Simulation summary

formula & space group & case & theory & IP [eV] \\
\hline
BaZn$_{2}$Sb$_{2}$ & Pnma, no. 62 & (101) facet & DFT-r2SCAN & 3.42 \\
Mg5ZnN4 & Pmmn & (021) surface & DFT-r2SCAN & 2.56 \\
AlTaO$_{4}$ & Pbcn, no. 60 & (001) facet & r2SCAN+rVV10 & 8.16 \\
BaTa$_{2}$O$_{6}$ & Pbam, no. 55 & (100) facet & DFT-r2SCAN & 6.08 \\